DFT results

Crystal & Symmetry & Method & N(E) within ~0.2 eV of E$_{F}$ [states/eV per atom] \\
\hline
MnP-type PtGe & Pnma & PBE & 0.244 \\